Simulation summary

compound & functional & remark & relative energy vs. the wurtzite polymorph [meV/atom] \\
\hline
zinc-blende CdS & Stillinger-Weber (force field) & doubtful: it includes the strain energy of another functional's geometry & -0.16 \\